| Crystal | Space group | Theory | CIE L* | CIELAB a* | b* coordinate in CIELAB colour space | C* (CIELAB color) |
|---|---|---|---|---|---|---|
| monoclinic Au6Ge2Sb | C2/m, monoclinic | DFT-r2SCAN | 92 | -1 | 2 | 2 |
| hexagonal Ca2Co12P7 | P-6, hexagonal | DFT-r2SCAN | 77 | 2 | 2 | 3 |
| hexagonal C2GeHf4Zn | P-6m2, hexagonal | DFT-r2SCAN | 76 | 0.00 | 5 | 5 |
| orthorhombic Ge3RhY2 | Pmm2, orthorhombic | DFT-r2SCAN | 77 | -1 | 5 | 6 |
| monoclinic S2SbSe3Sn6 | C2/m, monoclinic | r2SCAN+rVV10 | 83 | -2 | -1 | 2 |
| YHfZr2N4 | R3m | DFT-r2SCAN | 95 | -10 | 30 | 31 |
| La6IrAg5 | Cmmm | DFT-r2SCAN | 78 | -8 | 6 | 10 |
| trigonal InLaPdPt | P-3m1, trigonal | DFT-r2SCAN | 70 | 8 | -1 | 8 |